Computed values

C₆H₁₀O₆ [C2], at 4 GPa by r2SCAN meta-GGA (remark: doubtful) => electron effective mass m* 6.41 m0
HfO₂ [Pmn2₁] by HSE06 hybrid DFT => electron effective mass m* 1.05 m0
wolframite-type MgWO₄, -0.5% biaxial strain in the (001) plane by DFT (PBEsol) => electron effective mass m* 2.40 m0
Cd₂InSbO₆ [R3], +2.25% uniaxial strain along [0001] by DFT (PBEsol) => electron effective mass m* 0.15 m0
alpha-WO₃ [P4/nmm], +2.25% shear strain between [100] and [001] by vdW-DF3-opt2 (remark: doubtful) => electron effective mass m* 0.25 m0 [experiment: unstrained WO3 (P21/c): electron mass 0.9 m_e (298 K, approximate value)]
CsGeO₆Cl [P312], -1.6% uniaxial strain along [11-20] by r2SCAN meta-GGA => electron effective mass m* 0.76 m0
C₁₃H₁₁Br₂N₂Sb [Cm] by DFT (PBEsol) (remark: doubtful) => electron effective mass m* 3.34 m0
R-Nb₂O₅, -1% biaxial strain in the (010) plane by LAK => electron effective mass m* 0.65 m0 [experiment: unstrained Nb2O5 (phase not stated): electron mass 3 m_e (density-of-states)]